* In3Hf4C2 in P3m1, #156, (0001) surface plane: the study of adsorption in HSE06+D4 (starting from r²SCAN's structures) ΔE_ads of H (HSE06-D4) -1.11 eV
* MoGeSi in P4/nmm: r²SCAN average volume per atom 15 Å3/atom